First-principles data

With HSE06, we obtain for the Wᵢ defect in AlAs (μ_i = μ_i(pure element) for every species) (remark: a lower state may be missing; a hybrid suits this metal reservoir poorly; not checked against measurements) a midgap formation energy of 4.22 eV, a favored charge state for the Fermi level at the gap center of 1 e, a formation energy at the VBM for charge state +3 of 2.58 eV, a formation energy at the VBM for charge state +2 of 2.61 eV, a formation energy at the VBM for charge state +1 of 3.18 eV and a formation energy at the VBM for charge state 0 of 4.31 eV.

With HSE06, we obtain for V_O filled by one H in low-density amorphous InGaZnO₄ (mass density 5.24 g/cm³) (mean over 3 sites with 2×Ga + 1×Zn around each) (remark: a learned potential made the glass; not checked against measurements) a reaction energy per H for filling the vacancy from H₂ gas (negative = favorable), charge state 0 when empty and +1 when filled, Fermi level at the CBM of -0.24 eV and a reaction energy per H for filling the vacancy from H₂ gas (negative = favorable), charge state +2 when empty and +1 when filled, Fermi level at the CBM of -0.80 eV.

Calculations on the reaction CH2* → CH* + H* on Ru(10-11) with RPBE//rev-vdW-DF2 (remark: not checked against measurements) yield a ΔE_rxn (species adsorbed separately) of -0.84 eV.

Calculations on wurtzite Al₀.₆₇Sc₀.₃₃N with 2.08% Mg and 2.08% Hf on the cation sublattice (no applied stress, one SQS realization with cell contents Al₃₀Sc₁₆HfMgN₄₈) with r2SCAN+rVV10 yield a static dielectric constant perpendicular to c at fixed strain of 9.50 and a static dielectric constant along c at fixed strain of 13.39.

With ωB97M-V//r2SCAN+rVV10 with a CCSD(T) cluster correction, we obtain for the reaction O-SiCl3* + H2O → O-SiCl2(OH)* + HCl (co-reactant's ligand exchange; following O-H* + SiCl4 → O-SiCl3* + HCl; the grafted Si is bonded to one O of the surface) on α-cristobalite SiO2(101) with 4.9 single silanols per nm² (1.63 nm² cell) (remark: r2SCAN+rVV10 missed its lab check on barriers; a higher saddle may lie on the way) an E_a from the adsorbed state of 0.92 eV, an energy of the transition state above the separated reactants of 0.24 eV and a reverse barrier from the adsorbed products of 1.04 eV.

Calculations on the band of the umbrella of GeH3 bonded to Si (mixed with the umbrella of GeH3 bonded to Ge; one mode per cell) at the reacting site after the step Ge2H6(g) → GeH3* + GeH3* (at neighbouring atoms of two dimers in one row (bare Si and bare Ge)) on Si(001)-(2×1) slab with the remaining surface sites passivated by hydrogen (lateral cell size 2.4 nm²) with PBEsol (remark: the product may have lower forms) yield a harmonic vibrational frequency of 743 cm⁻¹.

With CCSD(T)//ωB97X-D3(BJ), we obtain for the gas-phase dissociative ionization e⁻ + SiF2(OEt) → SiF(OEt)⁺ + F + 2 e⁻ (remark: not checked against measurements) a thermodynamic threshold (T = 0 K) of 13.88 eV.

Calculations on one impact of a neutral 5 eV Cl atom on fluorinated (1̄11)-oriented surface of monoclinic-phase HfO₂ with fluorine at 18.3 atoms per square nanometre (incident at 90° to the surface plane, undeflected path 1.14 Å from F and 1.30 Å from Hf, respectively 1.0 Å above and 0.5 Å below the highest host atom, depth positive below that atom, target temperature 0 K) with r2SCAN molecular dynamics (remark: one trajectory, not a mean) yield a distance from the impinging particle to its closest neighbor after 93.8 fs of simulation time of 2.28 Å, a distance from the impinging particle to its closest neighbor after 129.8 fs of simulation time of 2.36 Å, a distance from the impinging particle to its closest neighbor after 171.8 fs of simulation time of 2.30 Å, a distance from the impinging particle to its closest neighbor after 213.8 fs of simulation time of 2.59 Å, a distance from the impinging particle to its closest neighbor after 255.8 fs of simulation time of 3.05 Å and a distance from the impinging particle to its closest neighbor after 294.8 fs of simulation time of 3.12 Å.